DFT results

DFT (r2SCAN) run on HfTa5 (space group Cmmm, orthorhombic) finished: Re ε_r at 633 nm wavelength = -7.2, ε_2 at 633 nm = 7.0
DFT (r2SCAN) run on Pd7Sn3 (space group C2/m, monoclinic) finished: Re ε_r at 633 nm wavelength = -7.1, ε_2 at 633 nm = 19
DFT (r2SCAN) run on HfSnAs2 (space group P-6m2, hexagonal) finished: Re ε_r at 633 nm wavelength = 13, ε_2 at 633 nm = 24
DFT (r2SCAN) run on β-LiSn finished: Re ε_r at 633 nm wavelength = -5.0, ε_2 at 633 nm = 28
DFT (r2SCAN) run on Mg3Pd2In9 (space group Immm, orthorhombic) finished: Re ε_r at 633 nm wavelength = -18, ε_2 at 633 nm = 25
DFT (r2SCAN) run on Y2Ag15Zn2 (space group R-3m, rhombohedral) finished: Re ε_r at 633 nm wavelength = -15, ε_2 at 633 nm = 7.9
DFT (r2SCAN) run on Ca3Rh2Pt2Ge4 (space group Immm, orthorhombic) finished: Re ε_r at 633 nm wavelength = -3.8, ε_2 at 633 nm = 15
DFT (r2SCAN) run on MnPt5Ga (space group P4/mmm, tetragonal) finished: Re ε_r at 633 nm wavelength = -3.5, ε_2 at 633 nm = 28
DFT (r2SCAN) run on CaPd2PtB (space group P4mm, tetragonal) finished: Re ε_r at 633 nm wavelength = 2.3, ε_2 at 633 nm = 21
DFT (r2SCAN) run on Sc4HfRu5 (space group P4/mmm, tetragonal) finished: Re ε_r at 633 nm wavelength = 6.2, ε_2 at 633 nm = 11
DFT (r2SCAN) run on Hf4InC2Se (space group P-6m2, hexagonal) finished: Re ε_r at 633 nm wavelength = 3.9, ε_2 at 633 nm = 16
DFT (r2SCAN) run on Mg14AlSi (space group Amm2, orthorhombic) finished: Re ε_r at 633 nm wavelength = -32, ε_2 at 633 nm = 15
DFT (r2SCAN) run on Zn3Ga2Al2 (space group P-1, triclinic) finished: Re ε_r at 633 nm wavelength = -27, ε_2 at 633 nm = 28
DFT (r2SCAN) run on Rb3Cu8Se6 (space group C2/m, monoclinic) finished: Re ε_r at 633 nm wavelength = 7.6, ε_2 at 633 nm = 2.8
DFT (r2SCAN) run on Sr2Ni2In (space group C2/c, monoclinic) finished: Re ε_r at 633 nm wavelength = -6.0, ε_2 at 633 nm = 15
r2SCAN+rVV10 run on AuInSb2 (space group P2/m, monoclinic) finished: Re ε_r at 633 nm wavelength = -22, ε_2 at 633 nm = 29
DFT (r2SCAN) run on Nb3MoRu2 (space group Cmmm, orthorhombic) finished: Re ε_r at 633 nm wavelength = 9.9, ε_2 at 633 nm = 42
DFT (r2SCAN) run on ScMoC2 (space group P63/mmc, hexagonal) finished: Re ε_r at 633 nm wavelength = 10, ε_2 at 633 nm = 16
DFT (r2SCAN) run on Au2Al (space group Pnma, orthorhombic) finished: Re ε_r at 633 nm wavelength = -19, ε_2 at 633 nm = 26
r2SCAN+rVV10 run on Ho6FeBi2 (space group P-62m, hexagonal) finished: Re ε_r at 633 nm wavelength = 4.1, ε_2 at 633 nm = 13
DFT (r2SCAN) run on Pd3BiP (space group Imma, orthorhombic) finished: Re ε_r at 633 nm wavelength = 2.1, ε_2 at 633 nm = 20
DFT (r2SCAN) run on CaAgAl4 (space group C2/m, monoclinic) finished: Re ε_r at 633 nm wavelength = -11, ε_2 at 633 nm = 31
DFT (r2SCAN) run on La2AgAuSn2 (space group P3m1, trigonal) finished: Re ε_r at 633 nm wavelength = -4.4, ε_2 at 633 nm = 24
DFT (r2SCAN) run on Ca3Ag8Bi (space group R3m, rhombohedral) finished: Re ε_r at 633 nm wavelength = -10, ε_2 at 633 nm = 15
DFT (r2SCAN) run on VP (space group Pnma) finished: Re ε_r at 633 nm wavelength = 0.38, ε_2 at 633 nm = 19
DFT (r2SCAN) run on BaMg4Si3 (space group P4/mmm, tetragonal) finished: Re ε_r at 633 nm wavelength = 22, ε_2 at 633 nm = 16
DFT (r2SCAN) run on SrAg2InGe (space group Imm2, orthorhombic) finished: Re ε_r at 633 nm wavelength = 6.9, ε_2 at 633 nm = 16
DFT (r2SCAN) run on Zr4Ag3 (space group I4/mmm) finished: Re ε_r at 633 nm wavelength = 1.3, ε_2 at 633 nm = 24
DFT (r2SCAN) run on Zr3IrPtAuZn3 (space group P-6, hexagonal) finished: Re ε_r at 633 nm wavelength = 6.1, ε_2 at 633 nm = 25
DFT (r2SCAN) run on Zr5AgSb3 (space group P63/mcm, hexagonal) finished: Re ε_r at 633 nm wavelength = 1.8, ε_2 at 633 nm = 20
DFT (r2SCAN) run on NiPd2Cu (space group P4/mmm, tetragonal) finished: Re ε_r at 633 nm wavelength = -13, ε_2 at 633 nm = 20
DFT (r2SCAN) run on La4RuZn2 (space group C2/m, monoclinic) finished: Re ε_r at 633 nm wavelength = -5.7, ε_2 at 633 nm = 19